Compound, Case, Method, Remark, Added area-specific resistance vs. the undoped boundary [fΩ m²], RA [fΩ m²], R̄ [%], Areal Landauer conductance [×10¹⁵ S/m²]
Mo at the symmetric (11-23)[1-100] tilt GB in Ru (hcp), "substitutional (Ru replaced), solute loading 3.63 atoms per nm²", PBEsol + Landauer transport, the same calculation in r2SCAN missed its lab check on pure metals' clean boundaries; may not be converged, 0.013, 0.661, 53.4, 0.8079
S at the Σ5 (310)[001] symmetric tilt grain boundary in fcc Cu, "substituting for Cu, 1.24 solute atoms per nm²", PBEsol + Landauer transport, the same calculation in r2SCAN missed its lab check on pure metals' clean boundaries, 0.141, 0.293, 25.2, 0.8589
Al at the Σ11 [1-10] symmetric tilt grain boundary with (113) boundary plane in fcc Ir, "substitutional (Ir replaced), solute loading 2.72 atoms per nm²", PBEsol + Landauer transport, the same calculation in r2SCAN missed its lab check on pure metals' clean boundaries; may not be converged, 0.191, 0.470, 49.0, 1.044
interstitial N at the (011) twin boundary in C54 TiSi2, "3.53 solute atoms per nm², with a the shortest axis and c the longest", LAK + Landauer transport, the same calculation in r2SCAN missed its lab check on pure metals' clean boundaries, 0.811, 1.62, 50.0, 0.3082
B occupying an interstitial site at the CsCl-type RuAl Σ5 (310)/[001] symmetric tilt grain boundary, 1.18 at/nm² of solute, PBEsol + Landauer transport, the same calculation in r2SCAN missed its lab check on pure metals' clean boundaries; may not be converged, -0.34, 1.90, 71.4, 0.3753
tungsten impurity in the Σ = 5 (001) twist grain boundary of bcc molybdenum, "substitutional (Mo replaced), solute loading 1.01 atoms per nm²", PBEsol + Landauer transport, the same calculation in r2SCAN missed its lab check on pure metals' clean boundaries; the solute hardly binds there; the solute's site lies off the boundary plane; may not be converged, 0.010, 1.08, 57.8, 0.5373
Mg at the Σ3 (112)[1-10] symmetric tilt grain boundary in fcc Al, "substituting for Al, 2.56 solute atoms per nm²", PBEsol + Landauer transport, the same calculation in r2SCAN missed its lab check on pure metals' clean boundaries; the solute changed the boundary's structure; may not be converged, 0.016, 0.312, 31.8, 1.020
Si substituting for Al at the Σ7 (321)[-111] symmetric tilt grain boundary in CsCl-type NiAl, 3.26 solute atoms per nm², r²SCAN + Landauer transport, this method missed its lab check on pure metals' clean boundaries; may not be converged, 0.073, 0.812, 46.0, 0.5658
Zn on the Si site at the (110) twin boundary in MnP-type NiSi, 2.94 at/nm² of solute, r²SCAN + Landauer transport, this method missed its lab check on pure metals' clean boundaries; may not be converged, 0.21, 1.38, 45.5, 0.3300
W_Sc substitution at the Σ5 (210)[001] STGB in Cu3Au-type Al3Sc, 2.68 at/nm² of solute, LAK + Landauer transport, the same calculation in r2SCAN missed its lab check on pure metals' clean boundaries; may not be converged, 0.69, 2.25, 56.4, 0.2507
Si at the Σ11 [1-10] symmetric tilt grain boundary with (113) boundary plane in fcc Rh, "substitutional (Rh replaced), solute loading 8.35 atoms per nm²", LAK + Landauer transport, the same calculation in r2SCAN missed its lab check on pure metals' clean boundaries; the solute changed the boundary's structure; may not be converged, 0.333, 0.519, 55.3, 1.065
interstitial N solute at the θ-CuAl2 symmetric tilt grain boundary with boundary plane (112) and tilt axis [1-10], 1.21 at/nm² of solute, PBEsol + Landauer transport, the same calculation in r2SCAN missed its lab check on pure metals' clean boundaries; may include another fault beside the boundary; a lower structure may exist; the solute hardly binds there; the solute's site lies off the boundary plane; may not be converged, 0.172, 0.688, 41.4, 0.6021